DFT results

1. aqueous [NbOF3(OH)2]²⁻, octahedral, singlet: B3LYP-D4/C-PCM with no outer waters shortest Nb–F bond length 2.009 angstrom, longest Nb–F bond length 2.119 angstrom, Nb–O_oxo distance 1.766 angstrom, niobium–hydroxide bond length 2.004 angstrom